Computed values

ScPt5As (P4/mmm) / HSE06 / lowest optical phonon at the zone centre (negative if imaginary) 82.45 cm⁻¹
Pd2PtCo (#25) / r2SCAN / lowest optical phonon at the zone centre (negative if imaginary) 86.78 cm⁻¹
GeZr3O8 (P-4m2) / PBEsol / lowest optical phonon at the zone centre (negative if imaginary) -152.3 cm⁻¹
Hg2Au5Mg (#139) / PBEsol / lowest optical phonon at the zone centre (negative if imaginary) 40.48 cm⁻¹
MgSn2CdTe4 (P2/m) / PET-MAD-S 1.6 (machine-learned potential) / lowest optical phonon at the zone centre (negative if imaginary) 28.29 cm⁻¹
CuAg2Sr2O2Se2 (#139) / MACE-MPA-0 (machine-learned potential) / lowest optical phonon at the zone centre (negative if imaginary) 48.26 cm⁻¹
Ti4Au3 (I4/mmm) / MACE-MPA-0 (machine-learned potential) / lowest optical phonon at the zone centre (negative if imaginary) 69.59 cm⁻¹
Ru2Ni (Cmcm) / PBEsol / lowest optical phonon at the zone centre (negative if imaginary) 135.7 cm⁻¹
Rb2Li2ZrSe4 (C222) / r2SCAN / lowest optical phonon at the zone centre (negative if imaginary) 29.64 cm⁻¹
InCuAg (#187) / PET-MAD-S 1.6 (machine-learned potential) / lowest optical phonon at the zone centre (negative if imaginary) -46.64 cm⁻¹
Cd4Au (#87) / PBEsol / lowest optical phonon at the zone centre (negative if imaginary) 63.60 cm⁻¹
Zn4Pd4ScYSr2 (#12) / PBEsol / lowest optical phonon at the zone centre (negative if imaginary) 37.24 cm⁻¹
PdPtTe3Se (#156) / PBEsol / lowest optical phonon at the zone centre (negative if imaginary) 43.08 cm⁻¹
ordered Mg0.25Hg0.75S (#12) / PET-OMAD-S (machine-learned potential) / lowest optical phonon at the zone centre (negative if imaginary) -59.45 cm⁻¹
IrMo4 (#87) / HSE06 / lowest optical phonon at the zone centre (negative if imaginary) 109.8 cm⁻¹
AgCuPS4 (I-4) / MACE-MPA-0 (machine-learned potential) / lowest optical phonon at the zone centre (negative if imaginary) 49.49 cm⁻¹